Simulation summary

C4 Fe1 Sc3 (010) in Immm, 10.8 Å film / DFT (PBEsol) / net magnetic moment 0.03 μB per atom
Co3 Si1 (101) in I4/mcm, 6.0 Å film / HSEsol / net magnetic moment 1.31 μB per atom
Mn2HfWO8 in Cmmm, (010) surface, 3.5 Å film / HSE06 hybrid DFT (remark: not the ground state) / net magnetic moment 0.67 μB per atom
ZnMoF6 in R-3 / HSE06 hybrid DFT / net magnetic moment 0.25 μB per atom